DFT results

tetragonal Ir5W4Mg (space group #123) by DFT (PBEsol) → V/N 14.8 Å3/atom
tetragonal TlLi2AsS4 (space group #121) by DFT (PBEsol) → V/N 21.7 Å3/atom
orthorhombic BiLi2NaO4 (space group #69) by DFT (PBEsol) (remark: doubtful: it relaxed to a cell whose proportions differ from the given one's by over 8%) → V/N 10.8 Å3/atom
monoclinic SnHf2SSe5 (space group #8) by r2SCAN+D3(BJ) → V/N 25.5 Å3/atom